Simulation summary

| Crystal | Symmetry | System | Method | Remark | Result | observed |
|---|---|---|---|---|---|---|
| O4SnZr | P2/c, No. 13 | - | DFT (r2SCAN) | - | magnetic moment per atom 0.0 μ_B/atom | - |
| Cu3LiMgS7Si2 | Cc, No. 9 | (041) face | DFT (r2SCAN) | may be polar | surface energy 0.5 J/m2 | - |
| Be4Se3Te | Pmm2, No. 25 | (011) face | r²SCAN+rVV10 | - | surface energy 0.9 J/m2 | - |
| Bi3S6Sb | Pmc21, No. 26 | - | r²SCAN+rVV10 | - | hydrogenic acceptor ionization energy E_A 9.8 meV; effective acceptor Bohr radius a_A 13.4 Å; E_b (hydrogenic donor) 2.5 meV; orbit radius of a donor electron in the hydrogenic model 54.5 Å; static permittivity ε_s in the screened Coulomb potential of a point charge 56.7 | - |
| Au2N6Ti7 | P-3m1, No. 164 | - | DFT (r2SCAN) | - | calculated band gap 0.0 eV | - |
| FHOZn | Pnma, No. 62 | (001) face | DFT (r2SCAN) | - | surface energy 0.5 J/m2 | - |
| NbTe | P-6m2, No. 187 | - | r²SCAN+rVV10 | - | ΔE_f -0.2 eV/atom | - |
| cubic BaO3Sn | - | start: r²SCAN | GW (G0W0 from r²SCAN) | - | calculated band gap 3.0 eV | band gap 3.1 eV (perovskite) |
| La15O24Tl | R-3, No. 148 | (0001) face | DFT (r2SCAN) | - | surface energy 0.8 J/m2 | - |
| B2Ru2Sc | Fddd, No. 70 | (111) face | DFT (r2SCAN) | - | work function Φ 4.0 eV | - |
| AsMo5O24Sr6 | P-1, No. 2 | (001) face, on: anion | DFT (r2SCAN) | - | adsorption energy of atomic hydrogen on a surface anion -2.63 eV | - |
| Cu6Ni8Sb5 | I-4, No. 82 | - | DFT (r2SCAN) | - | shear elastic modulus 42 GPa; Young's modulus 116 GPa | - |
| Hg8Mg7S8Se8Tc | R3m, No. 160 | - | DFT (r2SCAN) | - | volume per atom 26 Å^3/atom | - |
| GeO4Ti | P3121, No. 152 | - | hybrid DFT (HSE06) | - | ΔE_f -2.4 eV/atom | - |
| MnSiTe3 | C2/m, No. 12 | - | DFT (r2SCAN) | - | density 5.21 g/cm3; E_compound − E_competing phases 5 meV per atom; atomization energy per atom 3.24 eV/atom; DOS at the Fermi level 0.36 per eV per atom | - |
| AgBiS2 | Fd-3m | (100) surface | the study of adsorption in HSE06 (starting from r²SCAN+rVV10's structures) | - | O adsorption energy (HSE06) 1.98 eV; S adsorption energy (HSE06) 0.79 eV; HSE06 adsorption energy of O relative to that of S 1.19 eV | - |
| Ca4Sb3Y | P-31m, No. 162 | - | DFT (r2SCAN) | - | ΔE_f -1.1 eV/atom | - |
| Cs2Mo3O10 | C2/c, No. 15 | - | DFT (r2SCAN) | - | incompressibility 21 GPa | - |
| KPt3Ga2 | P6/mmm | (10-11) surface | DFT (r2SCAN) | - | work function Φ 4.0 eV | - |
| MgHg2Cd2Se5 | I-4m2 | (101) surface | r²SCAN+rVV10 | - | surface energy 0.5 J/m2 | - |
| Cu16Gd7O32Ta | C2, No. 5 | - | hybrid DFT (HSE06) | - | density 7.59 g/cm3; E_compound − E_competing phases 36 meV per atom | - |
| Au2Cd2HgI12Mg2 | P21/m, No. 11 | - | DFT (r2SCAN) | - | ΔE_f -0.7 eV/atom | - |
| I2Mn10Pd33Rh | Amm2, No. 38 | - | DFT (r2SCAN) | the magnetic order is undecided | magnetic moment per atom 0.0 μ_B/atom | - |
| AgCu2Se6Y3 | P31m, No. 157 | - | DD-r²SCANH with spin-orbit coupling | - | calculated band gap 2.2 eV | - |